Computed values

When D513 Cu2Al3(11-20) roughened by a half-monolayer strip of its own atoms between two straight steps (step spacing ≈ 14.2 Å, surface cell area 142 Å²) is calculated with r2SCAN + Boltzmann transport (remark: this method missed its lab check on pure metals), the surface diffuseness 1 − p (0 = fully specular) is 0.619, the Δρ·d per surface, thick-film limit, averaged over current directions is 17.58 μΩ cm nm, the excess resistivity–thickness product per surface in the thick-film limit, with current along the [0001] step edges is 21.33 μΩ cm nm and the single-surface contribution to Δρ·d in a thick film with [11̄00] current transverse to the steps is 13.80 μΩ cm nm.
We ran PBEsol + Boltzmann transport on fcc Ir(111) surface with one O adatom per surface cell (in-plane cell area 102 Å²) (remark: the same calculation in r2SCAN missed its lab check) and found that its surface diffuseness 1 − p (0 = fully specular) is 0.716, its resistivity increase due to surface scattering times film thickness, per surface, for thick films is 4.21 μΩ cm nm, its non-specular (diffuse) scattering cross section per defect is 18.5 Å² and its Δ(ρt) relative to the clean surface, per defect per nm² is 1.09 μΩ cm nm.
When fcc Rh(511) with a flat, clean surface (primitive surface cell) is calculated with r2SCAN + Boltzmann transport (remark: this method missed its lab check), the surface diffuseness 1 − p (0 = fully specular) is 0.766, the Δρ·d per surface, thick-film limit, averaged over current directions is 4.99 μΩ cm nm, the resistivity increase due to surface scattering times film thickness, per surface, for thick films carrying current along [011̄] is 3.94 μΩ cm nm, the resistivity increase due to surface scattering times film thickness, per surface, for thick films carrying current along [25̄5̄] is 6.04 μΩ cm nm, the diffuse fraction (1 − p) for the unrelaxed atomic positions, 0 for mirror-like reflection is 0.738 and the thickness-normalised excess resistivity Δρ·d for one surface of a thick film, 100% diffuse scattering is 6.52 μΩ cm nm.
When θ-CuAl₂(110) (Al-term.) + 1 Cl(ads) per cell (cut with its top layer 1.35 Å above the next (Al) layer, termination variant 1, 163 Å² surface cell) is calculated with PBEsol + Boltzmann transport (remark: the same calculation in r2SCAN missed its lab check on pure metals), the surface diffuseness 1 − p (0 = fully specular) is 0.468, the Δρ·d per surface, thick-film limit, averaged over current directions is 5.85 μΩ cm nm, the resistivity increase due to surface scattering times film thickness, per surface, for thick films carrying current along [001] is 5.06 μΩ cm nm, the resistivity increase due to surface scattering times film thickness, per surface, for thick films carrying current along [11̄0] is 6.64 μΩ cm nm, the non-specular (diffuse) scattering cross section per defect is 14.9 Å² and the Δ(ρt) relative to the clean surface, per defect per nm² is 1.86 μΩ cm nm.
We ran LAK + Boltzmann transport on fcc Cu(100) capped with a thin melt-quenched Cu₂O layer (layer atom density 38 per nm², sample mean (N = 2), simulation cell area 102 Å²) (remark: the same calculation in r2SCAN missed its lab check; a learned potential made the layer) and found that its surface diffuseness 1 − p (0 = fully specular) is 0.772 and its resistivity increase due to surface scattering times film thickness, per surface, for thick films is 8.80 μΩ cm nm.
We ran r2SCAN + Boltzmann transport on annealed hcp Ru(0001) surface with 4.0 randomly deposited O atoms per nm² (configurational average (2 samples), supercell area A = 101 Å²) (remark: this method missed its lab check; the samples are probably one ordered structure) and found that its surface diffuseness 1 − p (0 = fully specular) is 0.686 and its resistivity increase due to surface scattering times film thickness, per surface, for thick films is 4.90 μΩ cm nm.
When the (110) facet of body-centred cubic W with 4.4 O atoms per 100 Å² placed on it at random and then annealed (configurational average (2 samples), supercell area A = 114 Å²) is calculated with PBEsol + Boltzmann transport (remark: the same calculation in r2SCAN missed its lab check), the surface diffuseness 1 − p (0 = fully specular) is 0.592, the Δρ·d per surface, thick-film limit, averaged over current directions is 7.95 μΩ cm nm, the resistivity increase due to surface scattering times film thickness, per surface, for thick films carrying current along [001] is 9.48 μΩ cm nm and the resistivity increase due to surface scattering times film thickness, per surface, for thick films carrying current along [11̄0] is 6.41 μΩ cm nm.
When Ta-adsorbed IrAl(110) surface in the CsCl structure, 1 Ta atom per cell (in-plane cell area 101 Å²) is calculated with PBEsol + Boltzmann transport (remark: the same calculation in r2SCAN missed its lab check on pure metals; a wider cell would probably scatter more), the surface diffuseness 1 − p (0 = fully specular) is 0.416, the Δρ·d per surface, thick-film limit, averaged over current directions is 16.97 μΩ cm nm, the resistivity increase due to surface scattering times film thickness, per surface, for thick films carrying current along [001] is 13.34 μΩ cm nm, the resistivity increase due to surface scattering times film thickness, per surface, for thick films carrying current along [11̄0] is 20.46 μΩ cm nm, the non-specular (diffuse) scattering cross section per defect is 18.6 Å² and the Δ(ρt) relative to the clean surface, per defect per nm² is 7.58 μΩ cm nm.
We ran PBEsol + Boltzmann transport on C/Mo₃Si(100) (A15, Mo/Si termination, 1 adatom/cell) (in-plane cell area 95 Å²) (remark: the same calculation in r2SCAN missed its lab check on pure metals) and found that its surface diffuseness 1 − p (0 = fully specular) is 0.566, its Δρ·d per surface, thick-film limit, averaged over current directions is 11.23 μΩ cm nm, its size-effect resistivity increase × thickness for one surface (thick film, J ∥ lower-ρ axis of an orthogonal in-plane pair) is 11.07 μΩ cm nm, its excess resistivity–thickness product per surface of a thick film for transport along the more resistive of two orthogonal surface directions is 11.39 μΩ cm nm, its non-specular (diffuse) scattering cross section per defect is 42.6 Å² and its Δ(ρt) relative to the clean surface, per defect per nm² is 8.46 μΩ cm nm.
We ran PBEsol + Boltzmann transport on Si-terminated fluorite CoSi2(111) with an ordered adlayer of one H atom per primitive surface cell (cleavage plane chosen to leave the surface layer 0.77 Å above the adjacent (Co) layer, primitive (1×1) cell) (remark: the same calculation in r2SCAN missed its lab check on pure metals; the layer's order was imposed; the layer has no moiré or disorder to scatter from) and found that its surface diffuseness 1 − p (0 = fully specular) is 0.332 and its resistivity increase due to surface scattering times film thickness, per surface, for thick films is 6.18 μΩ cm nm.
When a fluorite AuAl₂(110) slab carrying one C adatom per surface supercell (in-plane cell area 153 Å²) is calculated with PBEsol + SOC + Boltzmann transport (remark: the same calculation in r2SCAN missed its lab check on pure metals; the bare face reconstructs in this cell), the surface diffuseness 1 − p (0 = fully specular) is 0.737, the Δρ·d per surface, thick-film limit, averaged over current directions is 14.69 μΩ cm nm, the resistivity increase due to surface scattering times film thickness, per surface, for thick films carrying current along [11̄0] is 16.57 μΩ cm nm, the resistivity increase due to surface scattering times film thickness, per surface, for thick films carrying current along [001] is 12.81 μΩ cm nm, the non-specular (diffuse) scattering cross section per defect is 71.4 Å² and the Δ(ρt) relative to the clean surface, per defect per nm² is 14.23 μΩ cm nm.
When C54 TiSi2(001) with 3.8 Cl atoms per nm², deposited at random and annealed (mean of 2 samples, 157 Å² surface cell, with a the shortest axis and c the longest) is calculated with PBEsol + Boltzmann transport (remark: the same calculation in r2SCAN missed its lab check on pure metals; the bare face reconstructs in this cell; the samples are probably one ordered structure), the surface diffuseness 1 − p (0 = fully specular) is 0.323, the Δρ·d per surface, thick-film limit, averaged over current directions is 5.33 μΩ cm nm, the resistivity increase due to surface scattering times film thickness, per surface, for thick films carrying current along [100] is 4.98 μΩ cm nm and the resistivity increase due to surface scattering times film thickness, per surface, for thick films carrying current along [010] is 5.68 μΩ cm nm.
When Si-terminated C49 HfSi₂(010) with a flat, clean surface (cleavage plane chosen to leave the surface layer 2.10 Å above the adjacent (Hf) layer, primitive (1×1) cell) is calculated with PBEsol + Boltzmann transport (remark: the same calculation in r2SCAN missed its lab check on pure metals), the surface diffuseness 1 − p (0 = fully specular) is 0.048, the Δρ·d per surface, thick-film limit, averaged over current directions is 1.08 μΩ cm nm, the resistivity increase due to surface scattering times film thickness, per surface, for thick films carrying current along [001] is 0.12 μΩ cm nm, the resistivity increase due to surface scattering times film thickness, per surface, for thick films carrying current along [100] is 2.05 μΩ cm nm, the diffuse fraction (1 − p) for the unrelaxed atomic positions, 0 for mirror-like reflection is 0.037 and the thickness-normalised excess resistivity Δρ·d for one surface of a thick film, 100% diffuse scattering is 22.69 μΩ cm nm.
We ran r2SCAN + Boltzmann transport on Al-terminated L12 Al3Sc(100) with one adsorbed O atom per cell (134 Å² surface cell) (remark: this method missed its lab check on pure metals) and found that its surface diffuseness 1 − p (0 = fully specular) is 0.278, its resistivity increase due to surface scattering times film thickness, per surface, for thick films is 7.45 μΩ cm nm, its non-specular (diffuse) scattering cross section per defect is 34.7 Å² and its Δ(ρt) relative to the clean surface, per defect per nm² is 9.30 μΩ cm nm.
When MnP-type NiSi(010) under a monolayer of hexagonal BN (in-plane cell area 114 Å²) is calculated with r2SCAN + Boltzmann transport (remark: this method missed its lab check on pure metals), the surface diffuseness 1 − p (0 = fully specular) is 0.392, the Δρ·d per surface, thick-film limit, averaged over current directions is 8.51 μΩ cm nm, the resistivity increase due to surface scattering times film thickness, per surface, for thick films carrying current along [100] is 5.27 μΩ cm nm and the resistivity increase due to surface scattering times film thickness, per surface, for thick films carrying current along [001] is 11.74 μΩ cm nm.
We ran PBEsol + Boltzmann transport on bcc Mo(100) roughened by 0.5 monolayer of its own atoms on random lattice sites (mean of 2 samples, 159 Å² surface cell) (remark: the same calculation in r2SCAN missed its lab check; the bare face reconstructs in this cell) and found that its surface diffuseness 1 − p (0 = fully specular) is 0.809 and its resistivity increase due to surface scattering times film thickness, per surface, for thick films is 9.91 μΩ cm nm.
We ran PBEsol + Boltzmann transport on P-3m1 Pt2Al3(01-12) with a flat, clean surface (in-plane cell area 151 Å²) (remark: the same calculation in r2SCAN missed its lab check on pure metals) and found that its surface diffuseness 1 − p (0 = fully specular) is 0.516, its Δρ·d per surface, thick-film limit, averaged over current directions is 14.73 μΩ cm nm, its resistivity increase due to surface scattering times film thickness, per surface, for thick films carrying current along [21̄1̄0] is 3.05 μΩ cm nm, its resistivity increase due to surface scattering times film thickness, per surface, for thick films carrying current along [011̄1̄] is 26.78 μΩ cm nm, its diffuse fraction (1 − p) for the unrelaxed atomic positions, 0 for mirror-like reflection is 0.505 and its thickness-normalised excess resistivity Δρ·d for one surface of a thick film, 100% diffuse scattering is 28.58 μΩ cm nm.
We ran PBEsol + Boltzmann transport on fcc Cu(110) roughened by a compact island of about half a monolayer of its own atoms (108 Å² surface cell) (remark: the same calculation in r2SCAN missed its lab check) and found that its surface diffuseness 1 − p (0 = fully specular) is 0.327, its Δρ·d per surface, thick-film limit, averaged over current directions is 4.29 μΩ cm nm, its resistivity increase due to surface scattering times film thickness, per surface, for thick films carrying current along [11̄0] is 2.97 μΩ cm nm and its resistivity increase due to surface scattering times film thickness, per surface, for thick films carrying current along [001] is 5.60 μΩ cm nm.
We ran r2SCAN + Boltzmann transport on Al-terminated P6322 Al5W(0001) with a flat, clean surface (primitive surface cell) (remark: this method missed its lab check on pure metals) and found that its surface diffuseness 1 − p (0 = fully specular) is 0.007, its resistivity increase due to surface scattering times film thickness, per surface, for thick films is 0.31 μΩ cm nm, its diffuse fraction (1 − p) for the unrelaxed atomic positions, 0 for mirror-like reflection is 0.015 and its thickness-normalised excess resistivity Δρ·d for one surface of a thick film, 100% diffuse scattering is 42.64 μΩ cm nm.
We ran r2SCAN + Boltzmann transport on CsCl-type NiAl(110) with one surface Al vacancy per cell (in-plane cell area 93 Å²) (remark: this method missed its lab check on pure metals) and found that its surface diffuseness 1 − p (0 = fully specular) is 0.498, its Δρ·d per surface, thick-film limit, averaged over current directions is 6.90 μΩ cm nm, its resistivity increase due to surface scattering times film thickness, per surface, for thick films carrying current along [001] is 5.35 μΩ cm nm, its resistivity increase due to surface scattering times film thickness, per surface, for thick films carrying current along [11̄0] is 8.44 μΩ cm nm, its non-specular (diffuse) scattering cross section per defect is 27.2 Å² and its Δ(ρt) relative to the clean surface, per defect per nm² is 3.77 μΩ cm nm.
We ran r2SCAN + Boltzmann transport on CsCl-type RuAl(110) with one adsorbed F atom per cell (101 Å² surface cell) (remark: this method missed its lab check on pure metals) and found that its surface diffuseness 1 − p (0 = fully specular) is 0.549, its Δρ·d per surface, thick-film limit, averaged over current directions is 5.99 μΩ cm nm, its resistivity increase due to surface scattering times film thickness, per surface, for thick films carrying current along [001] is 1.99 μΩ cm nm, its resistivity increase due to surface scattering times film thickness, per surface, for thick films carrying current along [11̄0] is 9.98 μΩ cm nm, its non-specular (diffuse) scattering cross section per defect is 13.9 Å² and its Δ(ρt) relative to the clean surface, per defect per nm² is 1.51 μΩ cm nm.
We ran PBEsol + Boltzmann transport on Si-terminated MnP-type NiSi(001) with 15.6 O atoms per nm², deposited at random and annealed (mean of 2 samples, cut with its top layer 0.59 Å above the next (Ni) layer, 103 Å² surface cell) (remark: the same calculation in r2SCAN missed its lab check on pure metals; the bare face reconstructs in this cell) and found that its surface diffuseness 1 − p (0 = fully specular) is 0.539, its Δρ·d per surface, thick-film limit, averaged over current directions is 9.35 μΩ cm nm, its resistivity increase due to surface scattering times film thickness, per surface, for thick films carrying current along [010] is 13.96 μΩ cm nm and its resistivity increase due to surface scattering times film thickness, per surface, for thick films carrying current along [100] is 4.69 μΩ cm nm.
We ran PBEsol + SOC + Boltzmann transport on Si-terminated OsSi(100) surface, CsCl structure type, atomically flat and clean (primitive in-plane cell) (remark: the same calculation in r2SCAN missed its lab check on pure metals) and found that its surface diffuseness 1 − p (0 = fully specular) is 0.869, its resistivity increase due to surface scattering times film thickness, per surface, for thick films is 39.11 μΩ cm nm, its diffuse fraction (1 − p) for the unrelaxed atomic positions, 0 for mirror-like reflection is 0.863 and its thickness-normalised excess resistivity Δρ·d for one surface of a thick film, 100% diffuse scattering is 45.01 μΩ cm nm.
When fcc Ir(111) under a thin melt-quenched Ru layer (layer of 31 atoms per nm², mean of 2 samples, 102 Å² surface cell) is calculated with r2SCAN + Boltzmann transport (remark: this method missed its lab check; a learned potential made the layer; so thin a layer can crystallize, which makes the result depend on the cell), the surface diffuseness 1 − p (0 = fully specular) is 0.488 and the resistivity increase due to surface scattering times film thickness, per surface, for thick films is 2.86 μΩ cm nm.
We ran LAK + Boltzmann transport on Al-terminated C2/m CuAl(001) with 8.2 O atoms per nm², deposited at random and annealed (mean of 2 samples, cut with its top layer 0.22 Å above the next (Al) layer, termination variant 1, 146 Å² surface cell, cell with β = 125°) (remark: the same calculation in r2SCAN missed its lab check on pure metals; the bare face reconstructs in this cell) and found that its surface diffuseness 1 − p (0 = fully specular) is 0.817, its Δρ·d per surface, thick-film limit, averaged over current directions is 19.21 μΩ cm nm, its resistivity increase due to surface scattering times film thickness, per surface, for thick films carrying current along [010] is 15.63 μΩ cm nm and its resistivity increase due to surface scattering times film thickness, per surface, for thick films carrying current along [100] is 22.79 μΩ cm nm.
We ran LAK + Boltzmann transport on Al-terminated D022 Al3Ti(101) with a flat, clean surface (cleavage plane chosen to leave the surface layer 0.87 Å above the adjacent (Ti) layer, primitive (1×1) cell) (remark: the same calculation in r2SCAN missed its lab check on pure metals) and found that its surface diffuseness 1 − p (0 = fully specular) is 0.440, its Δρ·d per surface, thick-film limit, averaged over current directions is 13.26 μΩ cm nm, its resistivity increase due to surface scattering times film thickness, per surface, for thick films carrying current along [010] is 10.74 μΩ cm nm, its resistivity increase due to surface scattering times film thickness, per surface, for thick films carrying current along [101̄] is 15.76 μΩ cm nm, its diffuse fraction (1 − p) for the unrelaxed atomic positions, 0 for mirror-like reflection is 0.443 and its thickness-normalised excess resistivity Δρ·d for one surface of a thick film, 100% diffuse scattering is 30.12 μΩ cm nm.
When PtSi(010) (MnP prototype) with randomly placed, subsequently annealed O atoms at an areal density of 8.2 per nm² (configurational average (2 samples), supercell area A = 134 Å²) is calculated with PBEsol + SOC + Boltzmann transport (remark: the same calculation in r2SCAN missed its lab check on pure metals), the surface diffuseness 1 − p (0 = fully specular) is 0.639, the Δρ·d per surface, thick-film limit, averaged over current directions is 17.73 μΩ cm nm, the resistivity increase due to surface scattering times film thickness, per surface, for thick films carrying current along [100] is 17.61 μΩ cm nm and the resistivity increase due to surface scattering times film thickness, per surface, for thick films carrying current along [001] is 17.77 μΩ cm nm.
We ran PBEsol + SOC + Boltzmann transport on bcc W(110) under a thin melt-quenched SiO2 layer deposited with about 4 extra O atoms per nm² (layer atom density 44 per nm², sample mean (N = 2), simulation cell area 114 Å²) (remark: the same calculation in r2SCAN missed its lab check; a learned potential made the layer) and found that its surface diffuseness 1 − p (0 = fully specular) is 0.654, its Δρ·d per surface, thick-film limit, averaged over current directions is 10.31 μΩ cm nm, its resistivity increase due to surface scattering times film thickness, per surface, for thick films carrying current along [001] is 12.33 μΩ cm nm and its resistivity increase due to surface scattering times film thickness, per surface, for thick films carrying current along [11̄0] is 8.29 μΩ cm nm.
We ran r2SCAN + Boltzmann transport on hcp Ru(0001) under a thin melt-quenched RuO2 layer (layer of 41 atoms per nm², mean of 2 samples, 101 Å² surface cell) (remark: this method missed its lab check; a learned potential made the layer) and found that its surface diffuseness 1 − p (0 = fully specular) is 0.694 and its resistivity increase due to surface scattering times film thickness, per surface, for thick films is 4.96 μΩ cm nm.
When fcc Al(111) with one adsorbed Ti atom per cell (111 Å² surface cell) is calculated with LAK + Boltzmann transport (remark: the same calculation in r2SCAN missed its lab check), the surface diffuseness 1 − p (0 = fully specular) is 0.716, the resistivity increase due to surface scattering times film thickness, per surface, for thick films is 6.92 μΩ cm nm, the non-specular (diffuse) scattering cross section per defect is 26.3 Å² and the Δ(ρt) relative to the clean surface, per defect per nm² is 2.54 μΩ cm nm.
We ran r2SCAN + Boltzmann transport on Ni/Si-terminated L12 Ni3Si(100) with a flat, clean surface (primitive in-plane cell) (remark: this method missed its lab check on pure metals) and found that its surface diffuseness 1 − p (0 = fully specular) is 0.016, its resistivity increase due to surface scattering times film thickness, per surface, for thick films is 0.51 μΩ cm nm, its diffuse fraction (1 − p) for the unrelaxed atomic positions, 0 for mirror-like reflection is 0.007 and its thickness-normalised excess resistivity Δρ·d for one surface of a thick film, 100% diffuse scattering is 32.96 μΩ cm nm.